DFT results

monoclinic ZrO2 in P21/c, interstitial C, charge -1, spin 1/2, about C1 symmetry, nucleus: Zr with 7 O at 2.05 to 2.34 Å and 1 C at 2.47 Å, 2.47 Å from the atom with the most spin by DD-PBE0 on HSE06 geometries (remark: this charge is never the stable one; the isotropic part lacks core polarization) -> ⁹¹Zr anisotropic hyperfine coupling constant b (A∥ = a + 2b) -4.71 MHz